Simulation summary

amorphous In-Ga-Zn oxide (In:Ga:Zn = 2:3:1), Ga atom (bonded to 5 O at 1.84 to 2.06 Å), defect-free, quenched sample 6; HSE06 on r2SCAN geometries (remark: such values missed their lab check; a learned potential made the glass); quadrupole coupling C_Q of ⁷¹Ga: -18.3 MHz